Calculated properties

At the PBEsol on r2SCAN geometries level, a Ti dopant on a Nb site (Ti_Nb) in N3Nb4 in I4/mmm, no. 139 (the lowest of the inequivalent sites, rich limits set by the pure elements or spontaneous vacancies, ignoring other compounds) (remark: not checked against measurements) shows a solution energy of Ti under Nb-rich conditions, relative to bulk Ti of -1.16 eV and a solution energy of Ti under N-rich conditions, relative to bulk Ti of -3.20 eV.
According to HSE06 hybrid DFT, Nb substituting for W next to C substituting for Se in free-standing single-layer 2H-WSe2 (remark: such sites, shapes and spins missed their lab check) has a total magnetic moment (spin only) in charge state +1 of 0.0 μB, a d_min(Nb–C) in charge state +1 of 2.23 Å, a Nb Bader charge, charge state +1 of 1.59 e, a d_min(C–W) in charge state +1 of 1.97 Å, a C Bader charge, charge state +1 of -1.11 e and a total magnetic moment (spin only) in charge state 0 of 1 μB.
At the rev-vdW-DF2//r2SCAN+rVV10 level, XeF2 on hydroxyl-covered wurtzite ZnO(0001), bridging OH density 5.6 nm⁻² (coverage 0.92 per nm², reacted: split into Xe (unbound) and 2 × F (on Zn), 2 Xe-F bonds opened) (remark: not checked against measurements; the slab has an unscreened polarization field; other products may be lower) shows a ΔE_ads, reactive, from the gas phase (exothermic < 0) of -2.60 eV.
According to r2SCAN meta-GGA, the (100) surface of CuZn in Pm-3m (17.5 Å slab, relaxed in the 1×1 cell, cut between atomic planes 1.46 Å apart, with Zn outermost on one side and Cu on the other, on the side cut with Zn outermost, for the Cu atom 1.37 Å below the outermost atom) has an outward displacement from the ideal bulk position of 0.03 Å, a lateral displacement relative to the bulk-terminated position of 0.00 Å, a partial charge from Bader analysis of -0.24 e and a minimum Cu-Zn distance of 2.477 Å.